- NaBH3 in P-1, No. 2, (110) surface plane, 11.2 Å thick layer: DFT-r2SCAN geometric slab thickness excluding atomic radii 9.860 Å, min. internuclear distance 1.239 Å
- Sr2SnO4 in P42/ncm, No. 138: r2SCAN+rVV10 E_f -2.72 eV atom⁻¹
- Cd5OS4 in I-4m2, No. 119, S-site Te (site 2 of 2), substituted fraction x = 1/12: MACE-MPA-0 (machine-learned potential) substitutional energy 0.71 eV
- CdZn3S2Se2 in Amm2, As substituting for S (next to 2 Cd and 2 Zn), 12.5% As: DD-r2SCANH calculated gap between the highest occupied and lowest unoccupied levels 0.000 eV
- MgZrPtPd in F-43m, No. 216, (110) surface plane, 6.9 Å thick layer: DFT-r2SCAN surface formation energy 1.42 J/m^2
- Ta7Cr6 in R-3m, (10-11) surface, 8.4 Å film: HSEsol electronic DOS in a window of about ±0.2 eV centered on the Fermi energy 0.690 states/eV per atom
- Ta6Ru5Rh, (100) slab, t_film ≈ 12 Å, surface ∥ parent {110}_tet, Co replacing the outermost Ru: HSE03 electronic DOS in a window of about ±0.2 eV centered on the Fermi energy 0.652 states/eV per atom
- TaMo3S4Te4 in Pm, No. 6, neutral Te vacancy defect (site 2 of 4), simulation box of 24 atoms: DFT-r2SCAN electronic DOS in a window of about ±0.4 eV centered on the Fermi energy 0.202 states/eV per atom
- CuFeSb, (11-20) slab, about 8 Å thick, with silver in place of the outermost copper: DFT-HSE06 total magnetic moment per atom 1.00 μ_B/atom
- TiPd2In in Fm-3m, No. 225, (110) surface plane, 9.0 Å thick layer: r2SCAN+rVV10+SOC electronic DOS in a window of about ±0.2 eV centered on the Fermi energy 0.857 states/eV per atom
- Ta2NbW4 in Cm, No. 8: rev-vdW-DF2 electronic DOS in a window of about ±0.4 eV centered on the Fermi energy 0.654 states/eV per atom
- FePd2Cu in P4/mmm, (110) surface, 3.8 Å film: DFT-HSE06 maximum site-projected spin moment 3.539 Bohr magnetons
- NbWMo3 in I4mm, No. 107, (110) surface plane, 4.5 Å thick layer: DFT-HSE06 workfunction 4.47 eV
- Mg2Hf2Ti in I4/mmm, No. 139, Mg-site Cu, substituted fraction x = 1/10: DFT-r2SCAN electronic DOS in a window of about ±0.4 eV centered on the Fermi energy 0.753 states/eV per atom
- Ti3TaIn2 in P4/mmm, No. 123, (110) surface plane, 9.3 Å thick layer: DFT-PBEsol electronic DOS in a window of about ±0.2 eV centered on the Fermi energy 1.389 states/eV per atom
- RuRhZnSn in F-43m: DFT-r2SCAN E_f -0.33 eV atom⁻¹